Computed values

RbBeCmF$_6$ in P2$_1$/m by r2SCAN => net magnetisation 0.00 μB per formula unit
SrLaC$_4$ in C2/m by r2SCAN => imaginary part of the interband dielectric function at 0.5 eV 2.9, imaginary part of the interband dielectric function at 0.75 eV 19, imaginary part of the interband dielectric function at 1 eV 6.2, imaginary part of the interband dielectric function at 1.25 eV 2.4, imaginary part of the interband dielectric function at 1.5 eV 1.2, imaginary part of the interband dielectric function at 2 eV 0.40
K3Ba2US6 in C2/m, No. 12 by r²SCAN+rVV10 => bulk modulus K 33 GPa
KCrP$_2$O$_5$S$_2$ in C2 by r2SCAN => hole effective mass along the b axis 2.4 m₀, hole effective mass along a* 4.8 m₀, m$_h$* (∥ c) 33 m₀
Mg$_2$CoCr$_3$S$_8$ in R$\bar{3}$m by r²SCAN shifted to the HSE06 gap => long-wavelength refractive index 2.66, high-frequency dielectric constant 7.06, refractive index at a wavelength of 589 nm 2.93, long-wavelength Δn 0.064, birefringence at 589 nm 0.110, energy at which direct absorption first reaches 1 per micrometre 2.39 eV
C$_{21}$H$_{14}$ClNO in P$\bar{1}$ by r²SCAN+rVV10 => C–H nearest-neighbor distance 1.08 angstrom, C–O nearest-neighbor distance 1.22 angstrom, nearest-neighbour spacing d(C–C) 1.35 angstrom, C–N nearest-neighbor distance 1.40 angstrom, C–Cl nearest-neighbor distance 1.74 angstrom
Ba$_2$Nd$_2$Fe$_4$O$_{11}$ in Cmmm by r²SCAN+U shifted to the HSE06 gap (remark: 4f levels left out) => energy at which direct absorption first reaches 1 per micrometre 3.64 eV, calculated excess of the optical onset over the energy gap 0.29 eV, energy at which direct absorption first reaches 10 per micrometre 3.79 eV, direct optical absorption coefficient α at λ = 589 nm 0.00 per μm, limiting efficiency of a 0.5-micrometre-thick solar cell based on the direct absorption spectrum 0.7 %
Ca$_2$Ga$_2$O$_5$ in Ima2 by r2SCAN => density of states effective mass for electrons 0.33 m₀, effective density of states for electrons at T = 300 K 4.9e+18 per cm³, energy distance from the lowest conduction band to the next 2.41 eV, m$_h$* 1.1 m₀, density of states effective mass of holes 3.4 m₀, effective density of states in the valence band at 300 K 1.6e+20 per cm³
Cs$_2$MgCdAs$_2$ in P$\bar{4}$m2 by r²SCAN+rVV10 => ΔH$_f$ -0.72 eV/atom
Tl4CdV5O15Cl in P4 by HSE06 => calculated VBM–CBM gap 2.90 eV
Ti3VGe2C2 in P3m1 by r2SCAN => mean Bader basin volume V$_{Bader}$ of Ti 9.2 Å3, mean Bader basin volume V$_{Bader}$ of V 9.2 Å3, mean Bader basin volume V$_{Bader}$ of Ge 20.6 Å3, mean Bader basin volume V$_{Bader}$ of C 12.5 Å3
Sr$_6$N$_3$ClF$_2$ in P$\bar{3}$m1 by r²SCAN + SOC => spin splitting of the valence band 0.00 meV, valence-band spin-splitting constant 0.00 eV Å, conduction-electron spin splitting 0.00 meV, conduction band spin splitting parameter α$_c$ 0.00 eV Å
Y$_8$C$_3$NSe$_4$ in R$\bar{3}$m by r2SCAN => hyperbolic bandwidth 0.05 eV, mean interband ε″ (800–2500 nm) 0.28
CoAsO$_4$ in Imma by r²SCAN + SOC => spin splitting of the valence band 0.00 meV, valence-band spin-splitting constant 0.00 eV Å, conduction-electron spin splitting 0.00 meV, conduction band spin splitting parameter α$_c$ 0.00 eV Å
Er$_5$C$_2$Br$_9$ in P2$_1$/c by r²SCAN+rVV10 => mean Bader charge on erbium atoms 1.87 e, mean Bader charge on carbon atoms -1.51 e, mean Bader charge on bromine atoms -0.71 e
Ba3ThZr2O9 in P-3m1 by r2SCAN => r²SCAN bandgap excluding SOC 4.02 eV